First-principles data

Sc₃HfAg₄ (space group I4/mmm), I4/mmm configuration, 42% heteroatomic pairs / HSE06 (remark: doubtful: it includes the strain energy of another functional's geometry) / ΔEf -0.17 eV/atom
Sc₂InO (space group R3̄m) / r2SCAN / ΔEf -1.84 eV/atom